crystal, space group, system, functional, remark, result, measured
Cd2 Mg1 S1 Te2(010) surface, No. 44, 6.6 Å film, HSE06, -, γ_surf 0.3 J m⁻², -
Co2Pt, -, "(001) film, about 11 Å thick, with Fe for the outermost Co", HSE06, -, magnetic moment per atom 1.7 μB per atom, -
Pb6 S5 Se1, No. 47, "Sb_S center (site 3 of 3), 1 in 10", AM05, doubtful: it includes the strain energy of another functional's geometry, substitution energy 1.9 eV, -
Ba2 Ge3 In1 Zn4, No. 115, "Si_In center, 1 in 4", MACE-MPA-0 (machine-learned potential), -, substitution energy 0.2 eV, -
cubic ScN, -, "Hf_Sc center, 12.5% Hf", LDA+SOC, -, density of states within about 0.4 eV of the Fermi energy 0.105 states/eV per atom, -
ScZrTi2P2, I4mm, "neutral P vacancy (next to 4 Sc, 4 Ti and 1 Zr), 30-atom cell, from the pure elements", r2SCAN, -, defect formation enthalpy ΔH_f 5.1 eV, -
Hf1 La2 O5, No. 15, "Va_O^× center (site 3 of 3), 48-atom cell, from the pure elements", r2SCAN, -, defect formation enthalpy ΔH_f 6.8 eV, -
Fe1 Ga1 Hf1 Ir1(110) surface, No. 216, 4.3 Å film, HSE06, doubtful: this k-mesh is coarse for a metal, vacuum work function 4.1 eV, -
Pb7 Se1 Te6, No. 139, "Te_Pb^× center (site 2 of 4), 28-atom cell", HSE06, -, theoretical HOMO-LUMO gap 0.000 eV, -
matlockite-type CeOCl, -, "Va_O^× center, 24-atom cell", PBEsol, -, mean outward relaxation of the nearest neighbours around the defect 0.047 Å; maximum change in position of a host atom 0.058 Å, -
Ca2Pd3Ga, R-3m, -, r2SCAN, -, a-axis length 5.626 Å; unit-cell parameter c 12.31 Å, "a = 5.633, c = 12.3 Å (Y2Rh3Ge type, single crystal, 298 K, single-crystal X-ray diffraction)"
Co1 Ge2 Y1(100) surface, No. 63, 4.1 Å film, HSE06, -, density of states within about 0.2 eV of the Fermi energy 0.484 states/eV per atom, -
ordered Cd0.75Hg0.25Te, No. 156, -, HISS, -, theoretical E_gap 1.2 eV, "Cd0.75Hg0.25Te (alloy, F-43m): optical gap 1.03 eV (film, electrodeposited, annealed at 300 C, optical absorption)"
Br2 Cl1 Y1, No. 12, "2D sheet, 5 layers", HISS, -, VBM depth below vacuum 8.7 eV, -
Co2 Si3 V1(11-20) surface, No. 160, 5.6 Å film, LDA, -, vacuum work function 4.8 eV, -
La2ZnGa3Al4, P-4m2, -, HISS, -, density of states within about 0.4 eV of the Fermi energy 0.320 states/eV per atom, -